Computed values

| Compound | Space group | Functional | Result |
|---|---|---|---|
| C20H26N4NiO8 | P-1 | r2SCAN+rVV10 | avg. Bader charge (N) -1.01 e; avg. Bader charge (H) 0.16 e; avg. Bader charge (Ni) 1.06 e; avg. Bader charge (C) 0.39 e; avg. Bader charge (O) -1.11 e |
| SrPt2Al9 | I4_1/amd, tetragonal | r2SCAN | avg. Bader charge (Sr) 1.30 e; avg. Bader charge (Pt) -4.15 e; avg. Bader charge (Al) 0.78 e |
| Ba2Ag3In4Al | P-4m2, tetragonal | r2SCAN | avg. Bader charge (Ba) 1.27 e; avg. Bader charge (Ag) -0.65 e; avg. Bader charge (In) -0.24 e; avg. Bader charge (Al) 0.36 e |
| CsOsCl6 | R-3m | r2SCAN+rVV10 | avg. Bader charge (Cs) 0.89 e; avg. Bader charge (Os) 1.74 e; avg. Bader charge (Cl) -0.44 e |
| Cs2(UO2)2(SeO4)3 | P-42_1m, tetragonal | r2SCAN | avg. Bader charge (Cs) 0.94 e; avg. Bader charge (U) 3.12 e; avg. Bader charge (Se) 2.99 e; avg. Bader charge (O) -1.07 e |
| Ba3LaAg4 | Pm, monoclinic | r2SCAN | avg. Bader charge (Ba) 1.09 e; avg. Bader charge (La) 1.23 e; avg. Bader charge (Ag) -1.13 e |
| Y2V4Al3C3 | C2/c, monoclinic | r2SCAN | avg. Bader charge (Y) 1.63 e; avg. Bader charge (V) 1.10 e; avg. Bader charge (Al) -0.70 e; avg. Bader charge (C) -1.86 e |
| YHfGe4 | Amm2 | r2SCAN | avg. Bader charge (Y) 1.61 e; avg. Bader charge (Hf) 1.54 e; avg. Bader charge (Ge) -0.79 e |